## hexagonal AlZr3N2 (space group P6_3/mmc), face: (0 0 1), rich: N
r2SCAN results
minimum surface energy among (001) terminations at the N-rich end of the chemical potential range: 2.04 J m⁻²
work function Φ of the lowest-energy (001) surface termination at the N-rich limit: 4.05 eV